Calculated properties

| formula | space group | system | theory | remark | result |
|---|---|---|---|---|---|
| 4H-silicon carbide | P6$_{3}$mc, hexagonal | P$_{\mathrm{i}}$ | r²SCAN | - | Bader charge of the P atom (defect charge +3) 1.32 e; Bader charge of the P atom (defect charge +1) 0.24 e; Bader charge of the P atom (defect charge -1) -0.70 e |
| 4H-SiC(0001) surface covered with H atoms | - | neutral P atom on C's site, slab area 0.98 nm² per cell | r2SCAN+rVV10 | a state is metallic, and so sensitive to the k-mesh; charges from the smooth valence density | Bader charge of the P atom (in the second atomic layer) -1.96 e; Bader charge of the P atom (in the fourth atomic layer) -2.04 e; Bader charge of the P atom (in the sixth atomic layer) -2.07 e |
| HfO2 | Pca21 | interstitial P | r²SCAN | - | Bader charge of the P atom (defect charge +5) 3.80 e; Bader charge of the P atom (defect charge +3) 2.48 e; Bader charge of the P atom (defect charge +1) 1.08 e; Bader charge of the P atom (defect charge -1) -0.22 e; Bader charge of the P atom (defect charge -3) -1.35 e |
| tetragonal BTO | - | P$_{\mathrm{Ti}}$ | r²SCAN | the perfect host is probably unstable at 0 K | Bader charge of the P atom (defect charge +1) 3.85 e |